Calculated properties

[r2SCAN] Y7O6F9 [P2/c]: net magnetic moment μ = 0.00 μ_B/atom
[r²SCAN+rVV10] IrAsS [Pca21]: cell volume per atom = 16.2 Å^3/atom